- α-Al2O3 [R-3c], C on Al's site next to interstitial O, charge +2, spin 1/2, about C1 symmetry, nucleus: Al with 6 O at 1.85 to 1.99 Å, 1.86 Å from the atom with the most spin: HSE06 hybrid DFT (remark: the isotropic part lacks core polarization) smallest-magnitude principal value of the ²⁷Al hyperfine tensor -16.6 MHz, intermediate-magnitude principal component of A(²⁷Al) -21.1 MHz, ²⁷Al principal hyperfine constant Aii (largest in magnitude) -21.2 MHz
- wurtzite aluminium nitride, Al-on-N antisite defect (Al_N), charge -1, spin 1/2, about Cs symmetry, nucleus: Al with 4 N at 1.86 to 1.90 Å, 4.84 Å from the atom with the most spin, mean of 2 alike: HSE06 hybrid DFT (remark: rough, as it's sensitive to the k-mesh; the isotropic part lacks core polarization) smallest-magnitude principal value of the ²⁷Al hyperfine tensor 8.86 MHz, intermediate-magnitude principal component of A(²⁷Al) 8.88 MHz, ²⁷Al principal hyperfine constant Aii (largest in magnitude) 14.0 MHz